First-principles data

the gas-phase abstraction reaction of ZrCl4 with CH3 to give ZrCl3 and CH3Cl was studied in PW6B95-D3(BJ)//ωB97X-D3(BJ) (remark: the same calculation in ωB97M-V missed its lab check on transition metals' reaction enthalpies), where its enthalpy change from reactants to products at 298 K equals 121.2 kJ mol⁻¹.